Calculated properties

- spinel Si3N4, pressure: 20 GPa: r2SCAN meta-GGA (remark: doubtful: it includes the strain energy of another functional's geometry) enthalpy difference with respect to the I-43d structure -84.33 meV atom⁻¹